Q: What does AM05 give for trigonal Pt2Tl3 [P-3m1, trigonal]?
A: The lowest optical phonon frequency at Γ (imaginary shown as negative) is 59.98 cm-1.

Q: What does PET-OMAD-S (machine-learned potential) give for rhombohedral ordered Al0.5In0.5Se [R3m, rhombohedral]?
A: The lowest optical phonon frequency at Γ (imaginary shown as negative) is 41.08 cm-1.

Task: estimate the SevenNet-l3i5 (machine-learned potential) result for tetragonal CeTeF [P4/nmm, tetragonal].
Answer: lowest optical phonon frequency at Γ (imaginary shown as negative) 53.80 cm-1

Task: estimate the MACE-MPA-0 (machine-learned potential) result for Si3GeSn2 [P3m1].
Answer: lowest optical phonon frequency at Γ (imaginary shown as negative) 32.54 cm-1

Task: estimate the PBEsol result for orthorhombic VCo2 [Immm, orthorhombic].
Answer: lowest optical phonon frequency at Γ (imaginary shown as negative) 161.8 cm-1

Q: What does PBEsol give for monoclinic Pd2Cd [C2/m, monoclinic]?
A: The lowest optical phonon frequency at Γ (imaginary shown as negative) is 99.30 cm-1.

Q: What does PET-OMat-S (machine-learned potential) give for rhombohedral Pb7S5Se2 [R-3m, rhombohedral]?
A: The lowest optical phonon frequency at Γ (imaginary shown as negative) is 20.72 cm-1.

Task: estimate the PBEsol result for tetragonal Au2CuIn [I-4m2, tetragonal].
Answer: lowest optical phonon frequency at Γ (imaginary shown as negative) 68.21 cm-1

Q: What does r2SCAN give for GdCoGe3 [Cmmm]?
A: The lowest optical phonon frequency at Γ (imaginary shown as negative) is 54.29 cm-1.

Task: estimate the rVV10 result for C4H4GaI3N2 [P-1] (at 2 GPa).
Answer: lowest optical phonon frequency at Γ (imaginary shown as negative) 27.36 cm-1

Q: What does PET-OMat-S+D3(BJ) (machine-learned potential) give for C4H3N3 [Pc] (at 3 GPa)?
A: The lowest optical phonon frequency at Γ (imaginary shown as negative) is 81.27 cm-1.

Q: What does HSE06 give for cubic Pt2Zn [Fd-3m, cubic]?
A: The lowest optical phonon frequency at Γ (imaginary shown as negative) is -83.22 cm-1.